Crystal, Space group, Case, Method, Remark, Result
Ag4WO5, I4/m, -, HSE, -, calculated band-gap energy 0.81 eV
PbAs, "P-3m1, trigonal", -, r²SCAN+rVV10, -, heat of formation 0.13 eV per atom
TaNbBiO7F, "Amm2, orthorhombic", -, GGA-PBEsol, -, density of states within about 0.4 eV of the Fermi energy 0.125 states/eV per atom
ordered ZrTe1.25S0.75, "Cm, monoclinic", -, r²SCAN+D3(BJ), -, heat of formation -1.35 eV per atom
ordered Mg2Sn0.5Si0.5O4, "P3m1, trigonal", -, optPBE-vdW, -, V/N 11.6 Å^3/atom
Fe3Co3Ni2, "Fmmm, orthorhombic", -, HSE, -, density of states within about 0.2 eV of the Fermi energy 0.372 states/eV per atom; spin polarization ratio near the Fermi energy -35.84 %; highest spin magnetic moment among all atomic sites 3.203 μB
CdAlAsTe, "R3m, rhombohedral", -, SevenNet-l3i5 (machine-learned potential), -, Voigt–Reuss–Hill shear modulus 18.26 GPa; E_VRH 48.49 GPa; c11 73.83 GPa; c12 34.06 GPa; c13 29.96 GPa; c33 86.95 GPa
SrIr3In2, "P6/mmm, hexagonal", -, WC, -, density of states within about 0.2 eV of the Fermi energy 0.635 states/eV per atom
In2AlN3, "Cm, monoclinic", -, mBJ, -, calculated minimum direct band gap 1.600 eV
HfSi4C3Ge2, "Imm2, orthorhombic", -, rev-vdW-DF2, -, V/N 14.7 Å^3/atom
AgCu2Al, P4/mmm, -, MACE-MPA-0 (machine-learned potential), -, bulk modulus K 120 GPa
Cr8Co, "I4/mmm, tetragonal", -, MEAM (force field), -, c44 106.9 GPa; Poisson's ratio (Hill) 0.266; vL (polycrystal) 6.610 km s⁻¹; transverse wave speed cT in a polycrystalline solid 3.730 km s⁻¹; θD from the mean sound velocity 543.5 K
SnBrCl, Cmmm, -, PET-MAD-S 1.6 (machine-learned potential), without LO-TO splitting, maximum zone-center phonon frequency (no LO-TO splitting) 217 cm⁻¹
Co2FeAl, "Fm-3m, cubic", -, GGA-PBEsol, -, V/N 11.2 Å^3/atom
TiMoReTe6, Cm, -, r²SCAN+rVV10, -, density of states within about 0.2 eV of the Fermi energy 0.268 states/eV per atom
CaLaPTe, "R3m, rhombohedral", -, SevenNet-0 (machine-learned potential), without LO-TO splitting, maximum zone-center phonon frequency (no LO-TO splitting) 222 cm⁻¹
Ba3SSe2, P-3m1, +1% biaxial strain in the (11-20) plane, MACE-MPA-0 (machine-learned potential), -, V/N 36.4 Å^3/atom
Sr4Te3S, Pm-3m, -, GW (G0W0 from PBE), -, calculated minimum direct band gap 2.844 eV
Ni4Ag5Cu, "P4/mmm, tetragonal", -, r²SCAN, -, magnetization M 0.16 Bohr magnetons per atom
Zr2VCo2Cu, "P-1, triclinic", -, GGA-PBEsol, -, calculated band-gap energy 0.00 eV
Sr2Sc2Se5, "Ima2, orthorhombic", -, PET-OMAD-S (machine-learned potential), -, V/N 28.2 Å^3/atom
C6H4BCl3N2Se, C2/m, at 1.5 GPa, HSE06+D3(BJ), -, calculated minimum direct band gap 2.300 eV
Ni2SiSe4, "Fd-3m, cubic", -, r²SCAN, -, bulk modulus K 90 GPa
copper nickel tin sulfide, "Fmm2, orthorhombic", -, PET-OMat-S (machine-learned potential), -, V/N 19.3 Å^3/atom